According to r²SCAN+rVV10, the 180° polarization domain wall on (11-20) in wurtzite-structure ZnS (the armchair inversion boundary, at +4% biaxial strain across the polar axis) has a mean bond length of Zn (inside a domain) of 2.371 Å, a mean bond length of Zn (at the wall) of 2.376 Å and a mean bond length of Zn (at the moving wall's transition state) of 2.390 Å.

According to r²SCAN+rVV10, the 180° polarization domain wall on (21-30) in wurtzite-structure ZnO (an IDB* with a kink every 2½ cells, whose step moves those kinks, at -1% biaxial strain across the polar axis) has a mean bond length of Zn (inside a domain) of 1.960 Å, a mean bond length of Zn (at the wall) of 1.958 Å and a mean bond length of Zn (at the moving wall's transition state) of 1.955 Å.